First-principles data

- alpha-gallium: PET-OMat-S (machine-learned potential) lowest optical phonon at the zone centre (negative if imaginary) 62.96 cm⁻¹
- mercurous bromide in I4/mmm, -1.6% strain applied along the [100] axis: rev-vdW-DF2 calculated band gap 1.54 eV
- Ag2 Ta1 W1 in Imm2, under 12 GPa: r2SCAN meta-GGA (remark: doubtful: the cells may differ in a second way, such as a distortion that only some of them made, so their differences needn't come from the stated change) density of states within about 0.2 eV of the Fermi level 0.742 states/eV per atom, mean Fermi velocity 3.765 10⁵ m/s
- antimony(III) oxide in P-3m1, under 3 GPa: HSE06@PBE calculated band gap 1.22 eV [experimental value: Sb2O3 (senarmontite, Fd-3m) at ambient pressure: band gap = 4.2 eV]
- Cs1 Hf2 Lu1 O6 in Amm2, under 1.5 GPa: MACE-MPA-0+D3(BJ) (machine-learned potential) volume 14.1 Å³ per atom
- C2 Ge1 Sn3 in Cm: r²SCAN+rVV10 density of states within about 0.4 eV of the Fermi level 0.108 states/eV per atom
- Se5 Ta2 in Cmmm: MACE-MPA-0 (machine-learned potential) energy of formation -0.43 eV per atom
- ScInN2 in R-3m, at 4 GPa: DFT (PBEsol) volume 11.7 Å³ per atom